DFT results

- AcNpO2P [Cmcm, #63]: r²SCAN μ_0M 0.36 T
- Hf3Se8V [R-3m, #166]: r2SCAN+rVV10 μ_0M 0.044 T, DOS spin polarization at E_F 62 %
- NaSnMoF6 [P-31c]: r2SCAN+U μ_0M 0.25 T
- Eu2O2S [P-3m1, #164]: r²SCAN μ_0M 1.59 T, DOS spin polarization at E_F 100 %
- Cs2NaAmCl6 [Fm-3m]: r2SCAN+rVV10 μ_0M 0.22 T
- Co9Si2Th [I4_1/amd, #141]: r²SCAN μ_0M 0.98 T, DOS spin polarization at E_F -28 %
- Fe2InLa [Pmma, #51]: r²SCAN μ_0M 0.61 T, DOS spin polarization at E_F -26 %
- ZnAm6Si2S14 [P3]: r²SCAN μ_0M 0.84 T, DOS spin polarization at E_F 100 %
- K4MnRu4(CO3)8·8H2O [P-1, #2]: r2SCAN+U+rVV10 μ_0M 0.18 T
- Li2CuUS4 [P2/m]: r²SCAN μ_0M 0.079 T, DOS spin polarization at E_F 96 %
- Rb2LiPuF6 [Fm-3m]: r2SCAN+U μ_0M 0.35 T
- Ba2GdNbO6 [Fm-3m, #225]: r²SCAN μ_0M 0.53 T
- OPdTi3 [Pm-3m, #221]: r²SCAN μ_0M 0.17 T, DOS spin polarization at E_F 52 %
- Na4Np3S8V [R-3m, #166]: r²SCAN μ_0M 0.26 T, DOS spin polarization at E_F 99 %
- CrPdV2 [P4/mmm, #123]: r²SCAN μ_0M 0.40 T, DOS spin polarization at E_F 72 %
- Co5Ir [Cmmm, #65]: r²SCAN μ_0M 1.77 T, DOS spin polarization at E_F -55 %
- CuSiY2 [Amm2, #38]: r²SCAN μ_0M 0.046 T, DOS spin polarization at E_F 39 %
- AuNb4Te8 [R-3m]: r2SCAN+rVV10 μ_0M 0.037 T, DOS spin polarization at E_F -2 %
- B2O6Pu [C2, #5]: r2SCAN+rVV10 μ_0M 0.20 T
- Co4FeNi4 [I4/mmm, #139]: r²SCAN μ_0M 1.54 T, DOS spin polarization at E_F -73 %
- Tl3Mn3VS8 [R-3m]: r²SCAN μ_0M 0.47 T, DOS spin polarization at E_F 100 %
- Cr2Na3Te6Zr [C2/m, #12]: r2SCAN+rVV10 μ_0M 0.25 T, DOS spin polarization at E_F 100 %
- Br6Cs2Rh [Fm-3m, #225]: r2SCAN+rVV10 μ_0M 0.040 T, DOS spin polarization at E_F -98 %
- EuAt2·2H2O [C2/c, #15]: r²SCAN μ_0M 0.50 T